First-principles data

Ca2NiV2O9 (P2_1/m, No. 11); r2SCAN+U; atomic volume: 12.4 Å3/atom
LuW15O48 (P1, No. 1); r2SCAN+U; atomic volume: 13.8 Å3/atom
Nb8W5Ir3 (Pmmm); DFT-r2SCAN; atomic volume: 16.6 Å3/atom
GaAlTe2 (P-6m2, No. 187); optB86b-vdW; atomic volume: 30.9 Å3/atom
ScHf4C5 (I4/m, No. 87); DFT-r2SCAN; atomic volume: 12.5 Å3/atom
Nb4C3Sb2 (P-3m1, No. 164); r2SCAN+rVV10; atomic volume: 15.9 Å3/atom
cesium stannate (Cmc2_1, No. 36); DFT-HSE06; atomic volume: 25.6 Å3/atom
HfOsIrAl (F-43m, No. 216); DFT-r2SCAN; atomic volume: 15.4 Å3/atom